First-principles data

formula, space group, system, theory, result
InGaB2As4, P1, "(010) surface, 3.7 Å film", BEEF-vdW, ionisation energy 5.39 eV
AgInBi, F-43m, "(110) surface, 7.2 Å film", PBEsol+D3(BJ), WF 4.39 eV
Ca4BiTe2I, "I4/mmm, #139", "(100) surface, film thickness 9.5 Å", HSE06, conduction band minimum below the vacuum level 2.40 eV
Sc4P3Se, "Pm-3m, #221", -, PBEsol, V/N 18.4 Å3/atom